## Co<sub>5</sub>Nb<sub>4</sub>As<sub>5</sub> (space group I-4)
r2SCAN meta-GGA results
hole Fröhlich coupling constant: 0.573
binding energy of the hole polaron: 24 meV
mean polar LO phonon energy: 42 meV

## monoclinic sodium antimony disulfide (space group C2/c)
r2SCAN meta-GGA results
hole Fröhlich coupling constant: 1.32
binding energy of the hole polaron: 38 meV
m<sub>pol</sub> (holes): 0.48 m_0
mean polar LO phonon energy: 28 meV

## Si<sub>2</sub>BP (space group I-42d)
r2SCAN meta-GGA results
hole Fröhlich coupling constant: 0.105
binding energy of the hole polaron: 8.6 meV
m<sub>pol</sub> (holes): 0.35 m_0
mean polar LO phonon energy: 82 meV

## orthorhombic zirconium(IV) nitride
r2SCAN meta-GGA results
hole Fröhlich coupling constant: 1.09
binding energy of the hole polaron: 80 meV
m<sub>pol</sub> (holes): 0.97 m_0
mean polar LO phonon energy: 73 meV

## ThB<sub>4</sub>O<sub>8</sub> (space group C2/c)
r2SCAN meta-GGA results
hole Fröhlich coupling constant: 6.01
mean polar LO phonon energy: 72 meV

## Cs2PtH4 (space group P42/mnm)
r2SCAN meta-GGA results
hole Fröhlich coupling constant: 18.4
mean polar LO phonon energy: 16 meV

## ZrHf<sub>2</sub>Ca<sub>3</sub>N<sub>6</sub> (space group C2/m)
r2SCAN meta-GGA results
hole Fröhlich coupling constant: 1.04
binding energy of the hole polaron: 75 meV
m<sub>pol</sub> (holes): 0.61 m_0
mean polar LO phonon energy: 71 meV

## Sn<sub>3</sub>BF<sub>9</sub> (space group P2<sub>1</sub>/c)
r2SCAN+rVV10 and r2SCAN results
hole Fröhlich coupling constant: 14.2
mean polar LO phonon energy: 34 meV